With DD-RSH-CAM, we obtain for P on N's site in Si2ON2 (space group Cmc21) (remark: the carriers may be the host's own; a charge may not be stable; a further charge may be stable) an upper limit of the stable charge-state range of 2 e. With r2SCAN with HSE06 band edges, we obtain for a Fe dopant on a Ga site (Fe(Ga)) in wurtzite gallium mononitride (space group P63mc) (remark: a charge may not be stable; this method missed its lab check) an upper limit of the stable charge-state range of 2 e. Calculations on a Cu dopant on an Al site (Cu(Al)) in α-aluminium oxide (space group R-3c) with r2SCAN with HSE06 band edges (remark: the carriers may be the host's own; a charge may not be stable; this method missed its lab check) yield an upper limit of the stable charge-state range of 2 e. With DD-RSH-CAM, we obtain for a Cl dopant on an As site (Cl(As)) in cubic boron monoarsenide (space group F-43m) an upper limit of the stable charge-state range of 2 e and a lowest thermodynamically stable charge state of 0.00 e. Calculations on Cr in an interstitial position (Cr(i)) in β-moly disilicide (space group P6222) with DD-RSH-CAM (remark: a lower state may be missing; this method missed its lab check) yield an upper limit of the stable charge-state range of 0.00 e. Calculations on B in an interstitial position (B(i)) in C-type scandium(III) oxide with HSE06 (remark: a lower state may be missing; this method missed its lab check) yield an upper limit of the stable charge-state range of 3 e and a lowest thermodynamically stable charge state of -1 e. With dielectric-dependent range-separated hybrid r2SCAN, we obtain for I on Se's site in free-standing monolayer 1T-PtSe2 a largest stable q (signed) of 1 e and a minimum stable charge state of -1 e. With HSE06, we obtain for a P dopant on a Hf site (P(Hf)) in o-hafnium dioxide (space group Pca21) (remark: this method missed its lab check) an upper limit of the stable charge-state range of 1 e and a lowest thermodynamically stable charge state of -1 e. With DD-RSH-CAM, we obtain for H in an interstitial position (H(i)) in GeAsSe (space group Pnna) (remark: a lower state may be missing; this method missed its lab check) an upper limit of the stable charge-state range of 1 e and a lowest thermodynamically stable charge state of -1 e. Calculations on a Sn dopant on a Ge site (Sn(Ge)) in alpha-quartz germanium oxide with DD-RSH-CAM (remark: the carriers may be the host's own; a charge may not be stable) yield an upper limit of the stable charge-state range of 2 e. With HSE06, we obtain for a Pd dopant on an Al site (Pd(Al)) in wurtzite aluminium nitride (space group P63mc) (remark: a charge may not be stable) an upper limit of the stable charge-state range of 2 e. With r2SCAN with HSE06 band edges, we obtain for Zn on Mg's site in MgO (space group Fm-3m) an upper limit of the stable charge-state range of 1 e and a lowest thermodynamically stable charge state of 0.00 e.